First-principles data

r2SCAN-D4//ωB97X-D3(BJ) run on the gas-phase dissociative electron attachment e⁻ + Ru(O2CH)2 → Ru(O2CH)⁻ + O2CH (remark: not checked against measurements) finished: thermochemical threshold energy at 0 K = 3.22 eV
ωB97M-V on a saddle from the learned potential OrbMol-v2 run on vapor-phase CH4 addition to MoO2F2 producing Mo(CH3O)(OH)F2 (remark: not checked against measurements; DFT didn't confirm this saddle) finished: transition-state electronic energy relative to the separated reactants (singlet path) = 329.7 kJ/mol